compound, space group, theory, result
monoclinic CoLi2NiO4, "C2/m, No. 12", r²SCAN+U, net magnetic moment 0.00 μB per atom
YbFeB4, Cmmm, r2SCAN meta-GGA, formation energy -0.54 eV per atom
hexagonal BiF6Tl, "P-6m2, No. 187", r2SCAN meta-GGA, volume 12.3 Å³ per atom
LiMnSiO4, Imma, r2SCAN meta-GGA, net magnetic moment 0.00 μB per atom
hexagonal Cs2ILaO6, "P63mc, No. 186", HSE06 hybrid DFT, calculated band gap 4.25 eV
trigonal HfN2Zn, "P3m1, No. 156", r2SCAN meta-GGA, density 9.37 g/cm³; energy above competing phases -69 meV/atom; cohesive energy 5.53 eV/atom
trigonal GaHSiSr, "P3m1, No. 156", r²SCANh, calculated least direct gap 1.86 eV; density 4.14 g/cm³; energy above competing phases -19 meV/atom
CsFe2O3Cl, R3m, DFT (PBE), density 3.05 g/cm³; energy above competing phases 79 meV/atom; cohesive energy 4.46 eV/atom